- hydroxylated monoclinic HfO2(-111), with 2.3 terminal OH and 2.3 bridging OH per nm², reaction aniline → NHPh* + H* (by N-H scission), 1.31 nm² cell: r2SCAN+rVV10 (remark: the reference surface relaxed to a lower form; the surface rearranged as it relaxed) H-O distance at the transition state (a bond that the reaction forms) 1.10 Å, N-Hf distance at the transition state (a bond that the reaction forms) 2.22 Å, N-H distance at the transition state (a bond that the reaction breaks) 1.48 Å, lower bound on the transition state's imaginary frequency 120 cm-1
- a-SiO2 (4.1 OH/nm²), reaction OH* + FC6H4NH2 → C6H5FN* + H2O, cell footprint 1.45 nm²: r2SCAN+rVV10 (remark: one patch of a glass that a learned potential made; the slab has a lower form) H-O distance at the transition state (a bond that the reaction forms) 1.25 Å, Si-N distance at the transition state (a bond that the reaction forms) 1.82 Å, N-H distance at the transition state (a bond that the reaction breaks) 1.27 Å, Si-O distance at the transition state (a bond that the reaction breaks) 2.12 Å, lower bound on the transition state's imaginary frequency 1104 cm-1, zero-point correction to the transition-state energy (relative to the separated reactants) -0.05 eV